Simulation summary

At the r²SCAN level, a Si dangling bond (backed by two Si and one Ge) with added SH near the interface of SiO2 on Si0.5Ge0.5(001) strained to Si (0.8 Å into the Si0.5Ge0.5 from interface 2) (remark: one site in one model; shallow levels aren't counted; a lower structure may be missing; its depth differs with its charge) shows a stable charge from the valence band maximum to the conduction band minimum of Si0.5Ge0.5 of 0.00 e.